Calculated properties

r2SCAN meta-GGA predicts that KAu<sub>3</sub>In<sub>4</sub> (P4/mmm) has a nearest neighbours (Au–Au) of 2.77 Å, a nearest neighbours (Au–In) of 2.80 Å and a nearest neighbours (K–Au) of 3.60 Å.

r2SCAN meta-GGA gives Tm<sub>2</sub>RuB<sub>6</sub> (Pbam) a nearest neighbours (B–B) of 1.71 Å, a nearest neighbours (Ru–B) of 2.32 Å and a nearest neighbours (Tm–B) of 2.56 Å.

r2SCAN+rVV10 gives TiTa2Te4Se2 (P3m1) a nearest neighbours (Ti–Se) of 2.61 Å and a nearest neighbours (Ta–Te) of 2.79 Å.

r2SCAN meta-GGA predicts that Sc<sub>2</sub>MoAl<sub>3</sub> (R-3m) has a nearest neighbours (Mo–Al) of 2.67 Å and a nearest neighbours (Sc–Al) of 3.08 Å.